Computed values

rhombohedral LaNiO3 was studied in r²SCAN, where its largest local moment equals 0.98 Bohr magnetons, its Js equals 0.21 T, its abs((N_↑ − N_↓)/(N_↑ + N_↓)) at EF equals 100 % and its energy advantage of parallel spin alignment over the best alternative arrangement equals 13 meV per magnetic atom.
rhombohedral NbRu3Y2 [R-3m] was studied in r²SCAN (remark: the magnetic order is undecided), where its largest local moment equals 0.35 Bohr magnetons, its Js equals 0.08 T, its abs((N_↑ − N_↓)/(N_↑ + N_↓)) at EF equals 9 % and its energy advantage of parallel spin alignment over the best alternative arrangement equals 0.0 meV per magnetic atom.
AgO [P4/mbm] was studied in r²SCAN (remark: the magnetic order is undecided), where its largest local moment equals 0.20 Bohr magnetons, its Js equals 0.09 T, its abs((N_↑ − N_↓)/(N_↑ + N_↓)) at EF equals 25 % and its energy advantage of parallel spin alignment over the best alternative arrangement equals 0.0 meV per magnetic atom.
Within r2SCAN+rVV10, monoclinic Ba2ClN2 [C2/c] is found to have a largest local moment of 0.04 Bohr magnetons, a Js of 0.02 T and an abs((N_↑ − N_↓)/(N_↑ + N_↓)) at EF of 51 %.